Computed values

formula  space group  system  theory  E_f [eV]
Sr2AsF  P4/mmm  neutral vacant As site (Va(As)), under -3% of biaxial strain in the (001) plane (on the ordered crystal's own axes), 32-atom cell, from the pure elements  PET-MAD-S 1.6 (machine-learned potential)  4.81